First-principles data

## CuCaSb (#194), (10$\bar{1}$3)-oriented surface
DFT (r2SCAN) results
surface energy: 0.82 J m-2

## CaB2C2 (I4/mcm), (001) surface
r2SCAN+rVV10 results
surface energy: 1.57 J m-2

## InAu$_{2}$Ag$_{2}$ (#15), (20$\bar{1}$)-oriented surface
DFT (r2SCAN) results
surface energy: 0.81 J m-2

## Bi$_{2}$Sn$_{2}$Mg (#36), (010)-oriented surface
r2SCAN+rVV10 results
surface energy: 0.35 J m-2